First-principles data

Calculations on F on O's site in amorphous InGaZnO4 (cooled at 3 K/ps) (mean over sites) with HSE06 (relaxed in HSE06) (remark: a learned potential made the glass; not checked against measurements; some sites trap no further electrons; some of its traps are shallow in r2SCAN, and may ionise in a larger cell) yield a transition level below conduction band (+1/-1) of -0.69 eV.